Computed values

compound, space group, system, functional, result, experiment
orthorhombic NaInBiSb3, "Pnma, orthorhombic", "temperature: 600, bands: hse06, carriers: electrons, doping: 19", "strained cells' levels (r2SCAN, without spin-orbit coupling)", conduction-band deformation potential 2.7 eV, -
rhombohedral CoGaV3Se8, "R3m, rhombohedral", -, DFT-r2SCAN, volume 20.5 Å³ per atom, -
CaGeN2, P41212, -, "r2SCAN, of the electrons alone, at long wavelengths", refractive index anisotropy (Δn) 0.077; index of refraction 2.258, -
(331)-oriented cubic KNa2As surface, "Fm-3m, cubic", -, r2SCAN+rVV10, γ_surf 0.44 J/m2, -
DyGaAl, P63/mmc, -, DFT-r2SCAN, ρ(300 K) for 8 nm × 8 nm wire from r2SCAN 37.1 μΩ-cm, -
monoclinic Ba3C4N2, "P2_1/c, monoclinic", -, DFT-HSE06, computed energy gap 2.95 eV, -
monoclinic Ge3SiO8, "C2/m, monoclinic", temperature: 300, DFT-r2SCAN, "highest principal lattice thermal conductivity (LTC) at 300 K from an r2SCAN phonon BTE calculation 44.21 W/mK; r2SCAN-BTE orientationally averaged lattice thermal conductivity at 300 K in the isotopically pure limit 37.63 W/mK; 4ph scattering rate Γ_4ph normalised by the total rate for heat-carrying modes at 300 K (BTE with r2SCAN force constants) 2.1 %; phonon mean free path at 50% cumulative lattice thermal conductivity at 300 K (BTE, r2SCAN) 79.2 nm; κ_ph,a (300 K, r2SCAN BTE) 32.66 W/mK; lattice thermal cond. κ_latt ∥ b (T = 300 K, r2SCAN, Boltzmann eq.) 44.21 W/mK", -
hexagonal Hf3ZrBe2Ge2Te2, "P-6m2, hexagonal", -, r2SCAN+rVV10, magnetic moment per atom 0.00 μB/atom, -
triclinic (NO)(B2F7), "P1, triclinic", (01-1) facet, r2SCAN+rVV10, γ_surf 0.16 J/m2, -
cubic (SF3)(BF4), "P2_13, cubic", -, r2SCAN+rVV10, ΔE_f -2.37 eV per atom, (SF3)(BF4) (phase not stated): formation enthalpy = -2025 kJ/mol (298 K)
(100)-oriented monoclinic LaSeS surface, "P2_1/c, monoclinic", -, DFT-r2SCAN, γ_surf 0.63 J/m2, -
orthorhombic TaPd2, "Immm, orthorhombic", -, r2SCAN+rVV10, spin polarization of the current (negative for minority spin) 0.00 %; root-mean-square band velocity at E_F 5.72 10⁵ m/s; lowest intraband plasma frequency over all polarization directions 3.84 eV; resistivity × mean free path (ρλ) 9.4 10⁻¹⁶ Ω m²; resistivity–mean free path product along the most favorable axis 7.0 10⁻¹⁶ Ω m²; resistivity–mean free path product along the least favorable axis 19.1 10⁻¹⁶ Ω m², -